crystal & system & functional & remark & energy cost of releasing the etch product from the surface into the gas phase [eV] \\
\hline
α-AlF$_{3}$(01$\bar{1}$2) (CN = 5 site) & reaction Al(CO)2* + 3 F* → Al vacancy + AlF3(CO)2(g) at a top Al atom (originally bonded to 5 F), surface unit cell of 1.92 nm² & rev-vdW-DF2//r2SCAN+rVV10 & not checked against measurements; a state may be metastable & 2.91 \\
β-ZrF$_{4}$($\bar{1}$11) surface & reaction Zr(CO)* + 4 F* → Zr vacancy + ZrF4(CO)(g) at a top Zr atom (originally bonded to 6 F), surface unit cell of 1.80 nm² & HSE06-D3(BJ)//r2SCAN+rVV10 & not checked against measurements & 2.32 \\